Calculated properties

[r2SCAN+rVV10] α-cristobalite SiO2(101) with 4.9 single silanols per nm², surface O atom (bonded to H and Si, and to Al of the adsorbate; donating an H bond to O; level with the adsorbate-free surface's top heavy atom) beside intact adsorbed Al(OMe)3, coverage 0.61 per nm²: bond length d(O-H) = 0.98 Å, bond length d(O-Si) = 1.68 Å, bond length between surface O and adsorbate Al = 1.93 Å, H···O distance as donor D in D–H···O = 2.26 Å